Calculations on Sc$_6$Bi$_4$SeS (space group No. 12) with SCAN (remark: doubtful: it includes the strain energy of another functional's geometry) yield an energy of mixing ΔE$_{mix}$ (reference states: Sc$_3$Bi$_2$Se and Sc$_3$Bi$_2$S, both in space group Immm) of 0.666 meV atom⁻¹.